DFT results

crystal & space group & case & method & calculated band gap [eV] & experiment \\
\hline
PbCdTe$_{2}$ & P4/mmm & - & BEEF-vdW & 0.00 & - \\
Pb$_{3}$Zn$_{4}$S$_{7}$ & Cm & - & PBEsol & 0.94 & - \\
Al$_{5}$P$_{2}$Bi$_{3}$ & Imm2 & - & LDA & 0.00 & - \\
Li$_{4}$CuBr$_{5}$ & R3m & [11$\bar{2}$0] axis strained uniaxially by +2% & HSE06 & 3.33 & - \\
BClBrI & P2$_{1}$/m & biaxial ε$_{∥}$ = +1%, (010) plane & MGGAC & 4.42 & - \\
MgAuB4 & P6/mmm & - & LDA (VWN) & 0.00 & - \\
BaIrRh$_{2}$In$_{4}$ & R$\bar{3}$m & biaxial ε$_{∥}$ = +1.5%, (11$\bar{2}$0) plane & r²SCAN+SOC & 0.00 & - \\
HfVSe3Te & Pm & spins alternating (001) planes & LDA & 0.00 & - \\
TaW$_{5}$Mo$_{4}$ & P4/mmm & biaxial ε$_{∥}$ = +1.5%, (001) plane & r²SCAN & 0.00 & - \\
La$_{2}$Ni$_{4}$CoSi$_{3}$ & P$\bar{4}$m2 & sheared by +3.6% between the [100] and [001] axes & PBEsol & 0.00 & - \\
Cs$_{2}$O & Pnma & - & HSE06@PBE & 3.08 & Cs2O (R-3m): band gap = 2.0 eV (n-type) \\
Mg$_{2}$SnHgSe$_{4}$ & C2/m & - & MS1 & 0.00 & - \\
ScTiP$_{2}$ & P4/mmm & - & HSE06 & 0.00 & - \\
CdHg2ZnTe4 & I-4 & +0.8% biaxial strain in the (001) plane & r²SCAN & 0.36 & - \\
SrCuPb & P6$_{3}$/mmc & in the SrCuGe lattice & MS0 & 0.00 & - \\
Au$_{8}$Zn$_{2}$Mg & C2/m & in the Au$_{8}$Zn$_{2}$Ga lattice & HISS & 0.00 & - \\